SrTcO3 in Imma, neutral O monovacancy (V_O) (4-fold site), supercell size: 30 atoms, reference: pure elements by OFR2 (remark: doubtful: it includes the strain energy of another functional's geometry) → formation enthalpy 4.3 eV
NbMoSe2Te2 in P-6m2, neutral Nb monovacancy (V_Nb), supercell size: 24 atoms, reference: pure elements by PET-MAD-S 1.6 (machine-learned potential) (remark: doubtful: it includes the strain energy of another functional's geometry) → formation enthalpy 4.8 eV
Fr2ScInCl6 in Fm-3m, neutral Fr self-interstitial (Fr_i), supercell size: 30 atoms, reference: pure elements by DFT-PBEsol → formation enthalpy 1.5 eV
FrLiHgS2 in I-4m2, neutral Li monovacancy (V_Li), supercell size: 25 atoms, reference: pure elements by r2SCAN-L → formation enthalpy 2.9 eV
SrSiV2O8 in P-3, neutral O monovacancy (v_O) (3-fold site), supercell size: 36 atoms, reference: pure elements by DFT-r2SCAN → formation enthalpy 4.6 eV
CaAg6Al6 in C2/m, neutral Ag monovacancy (V_Ag) (site 2 of 3), supercell size: 26 atoms, reference: pure elements by PET-MAD-S 1.6 (machine-learned potential) → formation enthalpy 1.0 eV
ZrNbCu2Si4 in P4mm, neutral Cu on the Si site (Cu_Si) (next to 4 Cu and 4 Zr), supercell size: 32 atoms, reference: pure elements by DFT-r2SCAN → formation enthalpy 1.9 eV
Rb4MnBr6 in R-3c, neutral Rb monovacancy (V_Rb) (8-fold site), supercell size: 44 atoms, reference: pure elements by DFT-r2SCAN → formation enthalpy 4.4 eV
In5GaAs3Sb3 in Cm, neutral Ga self-interstitial (Ga_i), supercell size: 36 atoms, reference: pure elements by DFT-PBEsol (remark: doubtful) → formation enthalpy 0.9 eV
TiWP2 in P-3m1, neutral Ti monovacancy (V_Ti), supercell size: 36 atoms, reference: pure elements by PET-MAD-S 1.6 (machine-learned potential) → formation enthalpy 3.1 eV
InGaAlAs3 in P3m1, neutral As monovacancy (V_As) (next to 3 Al and 1 In), supercell size: 24 atoms, reference: pure elements by DFT (LDA) → formation enthalpy 3.3 eV
Ta3TiC2Sn2 in P3m1, neutral Ta interstitial, 32-atom cell, from the pure elements by r2SCAN+SOC → formation enthalpy 6.8 eV
Sr2Zn2Sb2O in P63/mmc, neutral Sr on the Zn site (Sr_Zn), supercell size: 42 atoms, reference: pure elements by r2SCAN+D3(BJ) → formation enthalpy 0.5 eV
LiCd2GaS4 in I-42m, neutral Ga monovacancy (V_Ga), supercell size: 32 atoms, reference: pure elements by DFT-HSE06 (remark: doubtful: it includes the strain energy of another functional's geometry) → formation enthalpy 6.9 eV
Sc2CoNiGa10 in P4/mmm, neutral Ga monovacancy (V_Ga) (next to 7 Ga, 2 Ni and 2 Sc), supercell size: 28 atoms, reference: pure elements by TM (remark: doubtful: it includes the strain energy of another functional's geometry) → formation enthalpy 1.5 eV
K3TcC4N4O2 in P-1, neutral K monovacancy (V_K) (4-fold site), supercell size: 28 atoms, reference: pure elements by DFT (LDA) (remark: doubtful: it includes the strain energy of another functional's geometry) → formation enthalpy 4.9 eV